Calculated properties

the study of adsorption in the RPA (on RPBE's orbitals and structures) gives SrYPd2(001) [P4/mmm] an energy of CO on one atom less that at its best other site, in the RPA of 0.50 eV and an energy of H on one atom less that at its best other site, in the RPA of 0.03 eV. the study of adsorption in the RPA (on RPBE's orbitals and structures) predicts that Ir3InGa2(11-20) [P-3m1] (sites: 2) has an energy of CO on one atom less that at its best other site, in the RPA of -0.66 eV. the study of adsorption in the RPA (on RPBE's orbitals and structures) predicts that the (111) surface of NiSi2 [Fm-3m] has an energy of CO on one atom less that at its best other site, in the RPA of -0.14 eV. the study of adsorption in the RPA (on RPBE's orbitals and structures) gives the (001) surface plane of polarite (Pd2PbBi) an energy of CO on one atom less that at its best other site, in the RPA of -0.20 eV. the study of adsorption in the RPA (on RPBE's orbitals and structures) gives Ag6InSb(100) [Pmm2] an energy of CO on one atom less that at its best other site, in the RPA of 0.11 eV. the study of adsorption in the RPA (on RPBE's orbitals and structures) gives the (010) surface of NbPdB [Cmcm] an energy of CO on one atom less that at its best other site, in the RPA of 0.15 eV. the study of adsorption in the RPA (on RPBE's orbitals and structures) gives the (001) surface of TbPt2CuGa2 [Cmmm] (sites: 2) an energy of CO on one atom less that at its best other site, in the RPA of -0.12 eV. the study of adsorption in the RPA (on RPBE's orbitals and structures) gives Cu3Au-type TiIr3(111) an energy of CO on one atom less that at its best other site, in the RPA of -0.11 eV. the study of adsorption in the RPA (on RPBE's orbitals and structures) predicts that Ag2Au2Zn(20-1) [C2/c] has an energy of CO on one atom less that at its best other site, in the RPA of -0.37 eV. the study of adsorption in the RPA (on RPBE's orbitals and structures) gives Sr2RhZn(0001) [R3m] an energy of CO on one atom less that at its best other site, in the RPA of 0.23 eV. the study of adsorption in the RPA (on RPBE's orbitals and structures) gives Pd2Ag(103) [I4/mmm] an energy of CO on one atom less that at its best other site, in the RPA of 0.36 eV. the study of adsorption in the RPA (on RPBE's orbitals and structures) predicts that Zr2AlGe(111) [Amm2] (sites: 2) has an energy of CO on one atom less that at its best other site, in the RPA of 0.56 eV. the study of adsorption in the RPA (on RPBE's orbitals and structures) predicts that V2GeC MAX phase(0001) has an energy of CO on one atom less that at its best other site, in the RPA of 0.38 eV. the study of adsorption in the RPA (on RPBE's orbitals and structures) predicts that Hf3BN2(101) [Immm] has an energy of CO on one atom less that at its best other site, in the RPA of 0.14 eV. the study of adsorption in the RPA (on RPBE's orbitals and structures) gives NiCd(101) [P4/mmm] (sites: 2) an energy of CO on one atom less that at its best other site, in the RPA of 0.02 eV. the study of adsorption in the RPA (on RPBE's orbitals and structures) gives Hf2CuSi2(001) [C2/m] an energy of CO on one atom less that at its best other site, in the RPA of -0.36 eV. the study of adsorption in the RPA (on RPBE's orbitals and structures) predicts that CeMg2Rh3(11-20) [P-3m1] has an energy of CO on one atom less that at its best other site, in the RPA of -0.43 eV. the study of adsorption in the RPA (on RPBE's orbitals and structures) gives the (112) surface of SrAu2Ge2 [I4/mmm] an energy of CO on one atom less that at its best other site, in the RPA of -0.43 eV.